Simulation summary

CuTe₂Cl (No. 14) by r2SCAN+rVV10 → conduction-band density of states effective mass 0.73 m0, smallest principal value of the conduction-band effective mass tensor 0.47 m0, largest principal value of the conduction-band effective mass tensor 1.70 m0, energy of the next band above the CBM at the same k-point, relative to the CBM 0.66 eV, hole DOS mass 4.24 m0, m_h* along the lightest direction 0.82 m0